{"compound": "L21 CuAuZn2", "system": "r2SCAN-optimized geometry", "method": "PBEsol", "remark": "the lattice has imaginary phonons at 295 K in one or more functionals", "ballistic conductance per unit area across the (001) plane [×10¹⁵ S/m²]": 0.940, "ballistic conductance per unit area across the (110) plane [×10¹⁵ S/m²]": 0.920, "ballistic conductance per unit area across the (111) plane [×10¹⁵ S/m²]": 0.957}
{"compound": "LuNiC2", "space_group": "Amm2", "method": "PBEsol", "remark": "not checked against measurements; the lattice has imaginary phonons at 295 K in one or more functionals", "ballistic conductance per unit area across the (111) plane [×10¹⁵ S/m²]": 0.439, "orientation-averaged ballistic conductance per unit area [×10¹⁵ S/m²]": 0.365}